Computed values

* trigonal CGe2NbSi2 (space group P3m1, no. 156): PBE volume 16 Å³/atom